{"formula": "beta-chromium orthophosphate", "sg": "Cmcm", "xc": "LDA+U", "remark": "with a gain too small to trust", "spin-spiral wavenumber q (generalised Bloch theorem) [° per nm]": 264}